Calculated properties

(010)-oriented Ge4SeTe3 surface (space group P2/c), 16.5 Å film
functional: DFT-HSE06
valence band maximum below the vacuum level: 4.70 eV

(110)-oriented BiAlS2 surface (space group P2/c), 9.6 Å film
functional: TASK
electron affinity (EA): 4.27 eV

(100)-oriented Ni4Pt5 surface (space group C2/m), 8.0 Å film
functional: DFT-PBEsol
net magnetic moment μ: 0.53 μB per atom

Y2GaSnGe (space group Cm)
functional: DFT-r2SCAN
S-wave velocity of the polycrystalline material: 2.429 km s⁻¹
Debye temperature from elastic wave velocities: 281.3 K

TiRuPtAl (space group P4mm), (110) surface, 6.6 Å film
functional: r2SCAN+D3(BJ)
surface formation energy: 2.18 J m-2

ZnAg2SiO4 (space group Pc), As_O center (site 1 of 4), 1 in 16
functional: DFT-HSE06
theoretical widest band gap in the vicinity of the Fermi level: 0.877 eV
theoretical ε(lowest unoccupied) − ε(highest occupied): 0.877 eV
total magnetic moment per cell: 1 μ_B
highest spin moment of any atom: 0.253 μ_B

V4Fe5Ga (space group P4/mmm), (110) surface, 6.0 Å film
functional: PET-OMat-S (machine-learned potential)
surface formation energy: 2.26 J m-2

Sn6Fe6Ti (space group P6/mmm)
functional: DFT (LDA)
remark: not the ground state
electronic density of states near the Fermi level (within about 0.4 eV): 0.774 states/eV per atom
near-EF spin polarization: -33.03 %
highest spin moment of any atom: 2.432 μ_B

(101)-oriented Ti4SiBi2 surface (space group I4/mcm), 8.9 Å film
functional: DFT-r2SCAN
surface formation energy: 1.46 J m-2

(10-10)-oriented Al3ZnMg3Ge2 surface (space group P-62m), 5.8 Å film
functional: DFT-HSE06
theoretical band gap Eg: 0.00 eV

potassium chromite (space group C2/m), Sn_Cr center, 1 in 8
functional: DFT-HSE06
remark: doubtful: the run may have ended in a false, metastable or unconverged electronic or spin state
total magnetic moment per cell: 2 μ_B

Al7ZnBa2 (space group P-4m2), neutral Vac_Al center (site 1 of 5), 40-atom cell
functional: r2SCAN+SOC
electronic density of states near the Fermi level (within about 0.4 eV): 0.318 states/eV per atom

Cu3K2Se4O12 (space group P-1), P_O center (site 5 of 6), 1 in 24
functional: DFT-r2SCAN
total magnetic moment per cell: 7 μ_B
highest spin moment of any atom: 0.721 μ_B

(110)-oriented GaAuZr surface (space group Pnma), 6.9 Å film
functional: DFT-r2SCAN
electronic density of states near the Fermi level (within about 0.2 eV): 0.567 states/eV per atom

PbTiSr2O6 (space group P2_1/c), F_O center (site 2 of 3), 1 in 24
functional: DFT-HSE06
theoretical widest band gap in the vicinity of the Fermi level: 2.154 eV
theoretical ε(lowest unoccupied) − ε(highest occupied): 0.000 eV

RbIO2F2 (space group Pca21), (100) surface, 8.4 Å film
functional: DFT-PBEsol
surface formation energy: 0.20 J m-2